Computed values

splitting of the Si–H bond of the silicon-mimicking cluster Si(SiH3)F2-H by a water molecule with NH3 assisting in aqueous media, with 3 extra explicit water molecules and 1 M etchant, via an associative route
functional: ωB97M-V/SMD//B3LYP-D4
remark: this method missed its lab check
Gibbs free energy barrier at 25 °C (largest rise from the reactants or any preceding minimum): 62.4 kJ/mol
lg(k/s⁻¹) per bond from Eyring theory at 25 °C and c(etchant) = 1 mol/L: 1.9
log k2 (Eyring, per bond, k2 in M⁻¹ s⁻¹, 25 °C, infinite dilution): 5.7

the aqueous cleavage of the W-O bond of WO2(OH)-OWO2OH (a cluster model of WO3) by F⁻, no further explicit waters, etchant at 1 mol/L, a path on which the metal first binds the new group
functional: ωB97M-V/C-PCM//B3LYP-D4
remark: this method missed its lab check; the metal has fewer neighbors than in many solids, so may react far more easily than its film; the metal may hold too few waters; with so few waters the barrier may be far off; ωB97M-V's barriers on metals are below measured ones; forms with a further bridge, which can be much lower, were left out
Gibbs free energy barrier at 25 °C (largest rise from the reactants or any preceding minimum): 31.3 kJ/mol
lg(k/s⁻¹) per bond from Eyring theory at 25 °C and c(etchant) = 1 mol/L: 7.3

aq. HO2⁻ oxidation of GeH2F-SiH3 (Ge-Si bond, cluster model for SiGe), stepwise oxidative pathway, 1 M etchant, 3 added explicit waters
functional: DLPNO-CCSD(T)/CBS//B3LYP-D4 plus ωB97M-V/SMD solvation
remark: this method missed its lab check; counts from a minimum that may not be reached; ωB97M-V's barriers for Ge and SiGe are far above those from measured etch rates
free energy of activation ΔG_act (25 °C, max. rise from reactants or any prior minimum, even off-path): 31.4 kJ/mol
lg(k/s⁻¹) per bond from Eyring theory at 25 °C and c(etchant) = 1 mol/L: 7.3

oxidative attack of H2SO5 on the Si–Si bond of SiHF2–SiH3 (a cluster representing silicon) in water, 1 mol dm⁻³ preassociated etchant, 3 further water molecules treated explicitly, oxidation in more than one elementary step
functional: r2SCAN-D4/SMD//B3LYP-D4
remark: this method missed its lab check
Gibbs free energy barrier at 25 °C (largest rise from the reactants or any preceding minimum): 39.0 kJ/mol
lg(k/s⁻¹) per bond from Eyring theory at 25 °C and c(preassociated etchant) = 1 mol/L: 6.0